[CCSD(T)//ωB97X-D3(BJ)] gas-phase ion-pair formation e⁻ + Al(NMe2)2 → Al(NMe2)⁺ + NMe2⁻ + e⁻ (remark: not checked against measurements): thermochemical reaction threshold ΔE(0 K) = 9.41 eV
[B2GP-PLYP-D3(BJ)//ωB97X-D3(BJ)] gas-phase dissociative ionization e⁻ + Ti(NEtMe)4 → Ti(NEtMe)3⁺ (rearranged) + NEtMe + 2 e⁻ (remark: not checked against measurements): thermochemical reaction threshold ΔE(0 K) = 8.55 eV
[PBE0-D3(BJ)//ωB97X-D3(BJ)] F-loss channel forming WF(OH)⁻ in DEA to gaseous WF2(OH) (remark: not checked against measurements; a ground state's spin is unsure): thermochemical reaction threshold ΔE(0 K) = 4.67 eV
[CCSD(T)//ωB97X-D3(BJ)] the gas-phase dissociative ionization e⁻ + SnH2(PMe3) → SnH(PMe3) + H⁺ + 2 e⁻ (remark: not checked against measurements): thermochemical reaction threshold ΔE(0 K) = 16.30 eV
[ωB97M-V//ωB97X-D3(BJ)] gas-phase dissociative electron attachment e⁻ + ZnH(hmds) → Zn(hmds) + H⁻, hmds: bis(trimethylsilyl)amido (remark: not checked against measurements): thermochemical reaction threshold ΔE(0 K) = 2.76 eV
[PBE0-D3(BJ)//ωB97X-D3(BJ)] I⁻ + SiClBrI⁺ ion-pair channel of gas-phase SiClBrI2 under electron impact (remark: not checked against measurements): thermochemical reaction threshold ΔE(0 K) = 7.55 eV
[PBE0-D3(BJ)//ωB97X-D3(BJ)] the gas-phase dissociative ionization e⁻ + TiCp(OMe)2 → TiCp(OMe) + OCH3⁺ (rearranged) + 2 e⁻ (remark: not checked against measurements): thermochemical reaction threshold ΔE(0 K) = 11.61 eV
[CCSD(T)//ωB97X-D3(BJ)] I⁻ + CClBrI⁺ ion-pair channel of gas-phase CClBrI2 under electron impact (remark: not checked against measurements): thermochemical reaction threshold ΔE(0 K) = 6.42 eV
[B2GP-PLYP-D3(BJ)//ωB97X-D3(BJ)] gas-phase dissociative ionization e⁻ + SiF(OMe) → SiF⁺ + OCH3 + 2 e⁻ (remark: not checked against measurements): thermochemical reaction threshold ΔE(0 K) = 12.30 eV
[B2GP-PLYP-D3(BJ)//ωB97X-D3(BJ)] the gas-phase dissociative electron attachment e⁻ + MoO2(OMe)2 → MoO2(OMe) + OCH3⁻ (remark: not checked against measurements): thermochemical reaction threshold ΔE(0 K) = 2.79 eV
[B2GP-PLYP-D3(BJ)//ωB97X-D3(BJ)] the gas-phase ion-pair formation e⁻ + ZrI2 → ZrI⁺ + I⁻ + e⁻ (remark: not checked against measurements): thermochemical reaction threshold ΔE(0 K) = 7.48 eV
[B2GP-PLYP-D3(BJ)//ωB97X-D3(BJ)] gas-phase dissociative ionization e⁻ + acnac → CH3C(O)CHC(CH3)N⁺ (rearranged) + CH3 + 2 e⁻, parent molecule: the neutral radical of the 4-methylamino-3-penten-2-onato ligand (remark: not checked against measurements): thermochemical reaction threshold ΔE(0 K) = 8.68 eV